{"compound": "monoclinic HfO2", "space_group": "P21/c", "system": "Ba on Hf's site, net spin 1 μB at charge +1 and 0 μB at charge 0", "method": "HSE06", "remark": "the host also self-traps holes; such energies were too low in their lab check", "vertical optical ionization energy, hole to the valence band, initial charge state +1 [eV]": 2.16}
{"compound": "low quartz (SiO2)", "system": "fluorine substitutional on oxygen, spin-polarized, total moment 0 μB at charge state +1 and 1 μB at charge state 0", "method": "HISS", "remark": "one charge is never the lowest (negative U); such values missed their lab check", "vertical excitation energy from the defect level to the CBM, initial charge state 0 [eV]": 6.11, "photon energy of vertical emission on hole capture at charge 0, if radiative [eV]": 2.86}
{"compound": "wurtzite GaN", "space_group": "P63mc", "system": "Pb on Ga's site, net spin 0 μB at charge +1 and 1 μB at charge 0", "method": "r2SCAN", "remark": "such energies were too low in their lab check", "vertical excitation energy from the defect level to the CBM, initial charge state 0 [eV]": 0.96, "photon energy of vertical emission on hole capture at charge 0, if radiative [eV]": 1.40}
{"compound": "beta-Si3N4", "system": "nitrogen-site vacancy, N site with Si coordination number 3 and average bond distance 1.74 Å, supercell moment 0 μB for charge -1, 1 μB for charge -2, metastable atomic arrangement for charge -2", "method": "HSE06", "remark": "such energies were too low in their lab check", "vertical excitation energy from the defect level to the CBM, initial charge state -2 [eV]": 1.59, "photon energy of vertical emission on hole capture at charge -2, if radiative [eV]": 4.18}